Simulation summary

| formula | symmetry | case | theory | remark | result |
|---|---|---|---|---|---|
| gas-phase Hhfac-elimination reaction Rh(hfac)(CO)2 + H2O2 → Rh(OOH)(CO)2 + Hhfac | - | Hhfac: hexafluoroacetylacetone (enol), hfac: hexafluoroacetylacetonate | PBE0-D3(BJ)//ωB97X-D3(BJ) | the same calculation in ωB97M-V missed its lab check on transition metals' reaction enthalpies | ΔH_rxn at 298 K 96.6 kJ/mol |
| grain boundary diffusion of Sb along the Σ5 (210)[001] symmetric tilt grain boundary in fcc Rh | - | - | DFT-PBEsol | the same calculation in r2SCAN missed its lab check | energy of substitutional Sb above the most favourable Sb configuration there 0.00 eV; relative stability of the Sb_Rh–V_Rh pair (energy above the most stable Sb state there) 0.50 eV; relative stability of the Sb interstitial/interstitialcy (energy above the lowest-energy Sb state there) 1.19 eV |
| CO2* on Al-terminated RuAl(100) precovered by CO* at 11.2 nm⁻² | - | slab area 1.07 × 10⁻¹⁴ cm² per cell | rev-vdW-DF2 | an adsorbed state may be short-lived | O–C bond distance in the adsorbate 1.17 angstrom |
| α-aluminium oxide | - | Zn at the Al position paired with F at the O position, energetically preferred configuration in each charge state | DFT-HSE06 | not checked against measurements | defect relaxation volume in charge state +1 at E_F = E_VBM 7.2 Å^3; relaxation volume at charge +1, Fermi level at the bottom of the conduction band 15.4 Å^3 |
| amorphous phase of In-Ga-Zn-O with 1:1:4 cation stoichiometry | - | 84 O atoms, pristine structure from quench run 6 | DFT-r2SCAN | not checked against measurements; a learned potential made the glass | initial-state O 1s XPS shift (std. dev. over atoms) 0.30 eV; lowest initial-state O 1s BE shift relative to the site average -0.67 eV; maximum initial-state O 1s binding-energy shift relative to the mean over these atoms 0.64 eV |
| second transition state in the aqueous cleavage of the Ge-N bond of GeF3-NHGe(OH)3 (a cluster model of the oxidised surface of a nitride of Ge) by OH⁻ | - | 3 further explicit waters, etchant at 1 mol/L, associative path; at this point: 2 H transfers | ωB97M-V/SMD//B3LYP-D4 | - | Ge–N(leaving group) Wiberg bond index 0.84; net atomic charge of the germanium centre from intrinsic atomic orbitals 1.82 e; IAO partial charge of the leaving nitrogen atom -1.10 e |
| ordered Hf0.5Zr0.5O2 | Pc | Ta at the Hf position paired with N at the O position, polar orthorhombic phase, Hf and Zr in alternate (001) planes, charge +1, spin 1/2, on the O site with 2 Hf and 1 Zr at a mean 2.11 Å, about C1 symmetry, nucleus: Ta with 1 N at 2.00 Å and 6 O at 2.01 to 2.17 Å, part of the defect, 2.0 Å from the atom with the most spin | DFT-HSE06 | transition-metal guests' couplings missed their lab check; this charge is never the stable one; the PAW potential made test molecules' isotropic parts too large; the isotropic part lacks core polarization; in a test radical the isotropic part was over 25% off the all-electron value | ¹⁸¹Ta hyperfine matrix eigenvalue with the smallest absolute value -78.4 MHz; A(¹⁸¹Ta) principal component (intermediate in magnitude) -84.5 MHz; ¹⁸¹Ta A-tensor principal component with the largest absolute value -86.5 MHz |
| substitutional F on the O site in amorphous In-Zn-O (In:Zn = 1:2) | - | at an O site originally bonded to Zn at 1.93 Å, Zn at 2.07 Å, Zn at 2.07 Å, Zn at 2.15 Å, Zn at 2.16 Å | DFT-HSE06 | a learned potential made the glass; not checked against measurements; one site in one model | Fermi level, counted upwards from the conduction band minimum, at which the ion takes two electrons and parts into a neutral O vacancy and a distant ion (charge +1) 0.84 eV |
| an O vacancy with added N near the interface of amorphous HfO2 on amorphous SiO2 | - | 2.0 Å into the amorphous HfO2 from interface 1 | DFT-HSE06 | one site in one model | total spin moment in charge state +1 0.00 μB; nearest-neighbour distance of the N atom (N–O), q = +1 1.481 angstrom; IAO partial charge on N (charge state +1) -0.62 e |
| amorphous In-Ga oxide (In:Ga = 1:5) | - | O atom (bonded to 3 Ga at 1.87 to 1.90 Å), defect-free, quenched sample 7 | HSE06 on r2SCAN geometries | such values missed their lab check; a learned potential made the glass | ¹⁷O C_Q 6.79 MHz |
| hydroxylated monoclinic HfO2(-111), with 2.3 terminal OH and 2.3 bridging OH per nm² | - | O atom (in C8H18HfO2; bonded to C and Hf) of the adsorbed product of the step O-H* + O-Hf(OtBu)3* → (O)2Hf(OtBu)2* + tBuOH (earlier: Hf(OtBu)4 binds at O-H and loses OtBu as tBuOH), coverage 0.76 per nm² | PBEsol ΔSCF on r2SCAN+rVV10 geometries | not checked against measurements; the product may have lower forms | core-level O 1s binding-energy shift (relative to O bonded to C and Hf in gaseous Hf(OtBu)4) -0.19 eV |
| a-SiOₓ (x = 1.5, Si44O66 model) | - | reaction Si-O + NH3 → Si-NH2 + H-O of one molecule with one Si-O bond, one typical bond, r = 1.61 Å, θ(Si–O–Si) = 165°, nearest neighbors of attacked Si: 4 O, of leaving O: 2 Si | transition-state theory on r2SCAN+rVV10 | not checked against measurements; the glass is a bond-switching model; other bonds change too; includes the molecule's move from another atom, where it may react more easily; no tunnelling or back reaction | base-10 logarithm of the ZPE-inclusive rate prefactor in s⁻¹ at 25 °C 13.7; log10 of the rate constant in s⁻¹ from the pre-reaction complex at 400 °C -6.2; base-10 logarithm of the ZPE-inclusive rate prefactor in s⁻¹ at 400 °C 13.2; log10 of the rate constant in s⁻¹ from the pre-reaction complex at 900 °C 1.9; base-10 logarithm of the ZPE-inclusive rate prefactor in s⁻¹ at 900 °C 13.0 |
| organosilicate glass (SiCOH) in porous form (methyl:Si = 2:3, cell formula Si27C18O45H54) | - | one NO molecule, deepest energy well in a single cell, centered 2.43 Å from the closest atom of the undisturbed matrix, with a closest contact of 2.72 Å between O and H | r2SCAN on r2SCAN+rVV10 geometries | not checked against measurements; the glass is a bond-switching model; the search can miss sites where the gas takes an electron or reacts | binding energy of the dissolved species in the host (free gas as zero, negative if bound) -0.08 eV |
| the gas-phase protolysis RhCl3 + (CH3)3CNH2 → Rh((CH3)3CNH)Cl2 + HCl | - | - | r2SCAN-D4//ωB97X-D3(BJ) | the same calculation in ωB97M-V missed its lab check on activation energies; a ground state's spin is unsure | 298 K activation enthalpy for the singlet channel measured from the separated-reactant asymptote -37.9 kJ/mol |
| Sn on Ga's site with added H near the interface of amorphous SiO2 on β-Ga2O3(-201) | - | distance into β-Ga2O3 from interface 1: 2.6 Å | DFT-HSE06 | one site in one model; includes a wider rearrangement of the stack; not checked against measurements | binding energy (positive if bound) relative to a free H atom (Fermi level at the CBM of β-Ga2O3) 1.93 eV |
| cubic diamond (carbon) | - | substitutional Co atom, charge -1, spin 1, about C3v symmetry, nucleus: C with 4 C at 1.54 to 1.56 Å, 2.94 Å from the atom with the most spin, mean of 3 alike | DD-PBE0 on HSE06 geometries | - | A_iso(¹³C) 4.97 MHz; b(¹³C) (where A∥ = a + 2b) 0.49 MHz; integrated spin magnetization in the atom's Voronoi volume 0.011 electrons |
| reaction Ni(tmeda)Cl2* → Ni(tmeda)Cl* + Cl* on Ni/Si-terminated NiSi(111) precovered with 2.6 N(CH3)2 per nm² | - | 1.54 nm² cell, tmeda: tetramethylethylenediamine | rev-vdW-DF2 | this method missed its lab check on clean surfaces' barriers; the barrier may be too high, as the path starts above the reactants' lowest state; any barrier to entering the layer is left out | saddle-point energy with respect to the gaseous reactant -0.28 eV |
| NbC | Fm-3m | Ni migration by the vacancy mechanism, on Nb's site, paired with a vacancy of Nb | RPBE on r2SCAN geometries | not checked against measurements; the ideal crystal is unstable in this method; a lower path may be missing; activation energies built on it missed their lab check | activation energy for migration in three dimensions 3.48 eV; E_saddle,max (solute hops) − E_min (solute–vacancy pair) 0.47 eV |
| interstitial O near the interface of Al2O3 on Ga-terminated GaAs(001) | - | 1.0 Å into the amorphous Al2O3 from interface 2, the lower cation-terminated (001) face of GaAs against Al2O3, bonded to 1 Al + 2 Ga at charge +2, bonded to 1 Al + 2 Ga at charge -2 | DFT-HSE06 | one site in one model; includes a wider rearrangement of the stack; the defect moves or rebonds away from this site; not converged with the cell's size; its depth differs with its charge; this method missed its lab check | ε(+2/0) − E_VBM, GaAs 0.09 eV; trap level (+2/0) below E_C of GaAs 1.16 eV; +2/0 trap level above the valence band edge of amorphous Al2O3 2.85 eV; E_C − E_t (+2/0, a-Al2O3) 2.59 eV |
| non-crystalline Ga-Zn oxide of metal composition Ga:Zn = 1:1 | - | Ga atom (bonded to 4 O; 2.73 Å from the defect) at an O vacancy (charge +2; the missing O was bonded to 2 Ga and 1 Zn; nearest metals Ga at 1.7 Å, Ga at 2.0 Å, Zn at 2.3 Å, Ga at 2.6 Å and Ga at 2.7 Å) | LAK on r2SCAN geometries | such values missed their lab check; a learned potential made the glass | gallium-71 quadrupolar coupling C_Q -19.8 MHz |
| CH3 adsorbed on Ru(0001) with an F precoverage of 11.8 nm⁻² | - | slab area 1.02 × 10⁻¹⁴ cm² per cell | RPBE//rev-vdW-DF2 | the same calculation in rev-vdW-DF2 missed its lab check on clean surfaces | adsorption energy (negative values indicate binding) -0.98 eV; change in adsorption energy relative to the clean surface (positive = weaker binding) 0.80 eV |
| clean (110) face of SnO2 in the tetragonal rutile structure | - | etch step *OH + *OH → *O + H2O(g) (H2O forming from OH and a neighbouring OH; once the site has reacted with 2 HCl), simulation box with 1.29 nm² in-plane area | r2SCAN+rVV10 | not checked against measurements; a better way to the gas may need less; sensitive to the slab's thickness | desorption energy of the gas-phase product 2.03 eV |
| bare TiSi2 (001) substrate (C54 phase) | - | Si atom (bonded to 2 Cl, and to 2 Si and 2 Ti of the surface) of intact adsorbed SiCl2, 0.64 nm⁻² coverage | r2SCAN ΔSCF on r2SCAN+rVV10 geometries | its lab check passed, but had no case like this; the thin slab distorts; the surface is metastable, as it has a lower form; at best metastable, as a reacted form is lower | Si 2p3/2 BE (vs. E_F, one-point calibration to experiment) 100.48 eV; Si 2p3/2 binding energy shift relative to the substrate peak 1.51 eV; initial-state component of the Si 2p3/2 binding energy shift with respect to the substrate line 1.50 eV; final-state (screening) contribution to the Si 2p3/2 binding energy shift from the substrate line 0.01 eV |
| indium replacing one silicon atom in the outermost layer of the (210) surface of TiSi terminated by silicon and titanium | - | a > c > b | BEEF-vdW on rescaled rev-vdW-DF2 geometries | the same calculation in rev-vdW-DF2 missed its lab check on pure metals | substitutional incorporation energy (In source: gaseous InH3 minus 3/2 H2, Si sink: crystalline Si) -0.93 eV; energy of segregation from the corresponding site 5.0 Å deep to this site (negative if favorable) -1.45 eV |